| crystal | functional | remark | result |
|---|---|---|---|
| amorphous Si54N41C5 at 2.751 g/cm³ | r2SCAN with HSE06's shift | a learned potential made the glass; this method failed a lab check: refractive index | real part of the refractive index at 633 nm 2.710 |
| amorphous Se$_{56.3}$Ge$_{20}$Ga$_{13}$S$_{10.7}$ | r2SCAN+D3 | a learned potential made the glass | calculated bandgap without tail states 1.68 eV |
| amorphous Ga$_2$O$_3$-SiO$_2$-In$_2$O$_3$-SnO$_2$ (molar ratio 24.5:40.6:15.4:19.6) | r2SCAN+rVV10 | a learned potential made the glass | dens. 4.908 g/cm^3; elastic modulus (E) 99.9 GPa; cation coordination number (mean) 4.79; mean bond length ⟨d⟩ 1.920 angstrom; formation energy -2.19 eV/atom |
| amorphous Co$_{70}$B$_{21}$C$_9$ | DFT-r2SCAN | a learned potential made the glass | dens. 8.086 g/cm^3; average coordination number 11.6; mean bond length ⟨d⟩ 2.340 angstrom; formation energy 0.108 eV/atom |
| amorphous Si78La22 oxynitride with 47% N | r2SCAN+rVV10 | a learned potential made the glass | dens. 3.760 g/cm^3; elastic modulus (E) 119 GPa; cation coordination number (mean) 4.62; mean bond length ⟨d⟩ 1.979 angstrom; formation energy -2.21 eV/atom |
| amorphous Sb37Ga17Te40Se6 | r2SCAN with HSE06's shift | a learned potential made the glass; this method failed a lab check: Tauc gap, between like materials | calculated Tauc gap energy E$_T$ 0.593 eV |
| amorphous Al$_2$O$_3$-Y$_2$O$_3$-La$_2$O$_3$ (19 mol% Y$_2$O$_3$ and 17 mol% La$_2$O$_3$, balance Al$_2$O$_3$) | r2SCAN with HSE06's shift | a learned potential made the glass | real part of the refractive index at 633 nm 1.803 |
| amorphous ZrO$_2$-doped TiO$_2$ (24 mol% ZrO$_2$) | DFT-r2SCAN | a learned potential made the glass | ε(0) 29.8 |